Calculated properties

| formula | system | method | remark | net atomic charge of that O from Bader analysis [e] |
|---|---|---|---|---|
| interstitial O in amorphous InGaZnO4 of low density (4.75 g/cm³) | charge -1, with O bonded to Ga at 2.06 Å, Zn at 2.08 Å, Zn at 2.18 Å, In at 2.28 Å | r2SCAN | a learned potential made the glass | -1.07 |